DFT results

- cubic YbHg(111) with a hexagonal ruthenium(0001) overlayer: r²SCAN+rVV10 work per unit area to separate the interface into two free surfaces 2.73 J m-2, closest atomic contact across the interface 2.80 Å, work function difference (Ru minus YbHg) 1.67 eV
- Sc3Ir on amorphous zirconia: r²SCAN with HSE06 band edges (remark: a learned potential made the glass; doubtful) p-type Schottky barrier 4.35 eV
- tetragonal manganese aluminum (201) with a cubic cobalt aluminide (110) overlayer, lattice match 2: r²SCAN+rVV10 work per unit area to separate the interface into two free surfaces 3.65 J m-2, closest atomic contact across the interface 2.44 Å, work function difference (CoAl minus MnAl) 0.755 eV
- (131)-oriented TmNi2RuBe2 surface [No. 65], no spin: DFT-LDA surface energy per unit area 2.47 J m-2
- Pm-3m LaAlO3(110) on P21/c Ba2TiO4(10-1): r²SCAN+rVV10 with HSE06 band edges ΔEv (LaAlO3 relative to Ba2TiO4) 0.708 eV, ΔEc (LaAlO3 relative to Ba2TiO4) -0.188 eV
- tetragonal lanthanum oxybromide (001)/rhombohedral germanium telluride (11-20) heterojunction, lattice match 2: r²SCAN+rVV10 with HSE06 band edges ΔEv (LaOBr relative to GeTe) -3.11 eV, ΔEc (LaOBr relative to GeTe) 1.21 eV
- monoclinic Lu2WO6(001) with a hexagonal chromium aluminum carbide (0001) overlayer: r²SCAN+rVV10 (remark: this method failed a lab check: work of separation) work per unit area to separate the interface into two free surfaces 2.78 J m-2
- V3Cr [No. 166]: r2SCAN meta-GGA incompressibility 149 GPa
- MgPd11P2 [No. 123]: r2SCAN meta-GGA mass density 9.93 g/cc, signed distance to the hull of all other phases (positive above) 12 meV per atom, cohesive energy per atom 4.29 eV/atom, N(EF) 0.39 per eV per atom
- beta-NaFeO2-type cadmium germanium nitride: r2SCAN meta-GGA volume per atom 13.1 Å³ per atom
- 2D heterostructure MoTeS/PtSSe: r²SCAN+rVV10 with HSE06 band edges (remark: this method failed a lab check: barrier for holes) ΔEv (PtSSe relative to MoTeS) 0.125 eV
- δ-ZnCl2(100)/cubic barium sulfide (100) heterojunction: r²SCAN+rVV10 with HSE06 band edges ΔEv (ZnCl2 relative to BaS) -2.33 eV, ΔEc (ZnCl2 relative to BaS) 0.168 eV
- cubic beryllium sulfide (100) with a tetragonal lithium hydroxide (001) overlayer: r²SCAN+rVV10 work per unit area to separate the interface into two free surfaces 1.28 J m-2, closest atomic contact across the interface 1.71 Å, potential step due to the interface dipole -4.58 eV
- Ti4GaC5 [No. 156]: r2SCAN meta-GGA mass density 5.03 g/cc, signed distance to the hull of all other phases (positive above) 299 meV per atom, cohesive energy per atom 6.45 eV/atom, N(EF) 0.24 per eV per atom
- Rh(001) on BeAl2O4(100) (olivine structure): r²SCAN+rVV10 (remark: this method failed a lab check: a work of adhesion's change between two substrates) reversible work per unit area to separate the interface into two free surfaces 2.06 J m-2, work of adhesion (capped at twice the metal surface energy) 2.06 J m-2, Young contact angle θY 109 °
- Ga0.0625In0.9375As–InP0.375As0.625 heterointerface, strained to In0.875Al0.125As (001): HSE06 with spin–orbit coupling ΔEc (InP0.375As0.625 relative to Ga0.0625In0.9375As) 0.177 eV, ΔEv (Ga0.0625In0.9375As relative to InP0.375As0.625) 0.142 eV, calculated Eg(In0.9375Ga0.0625As) 0.322 eV, calculated Eg(InAs0.625P0.375) 0.641 eV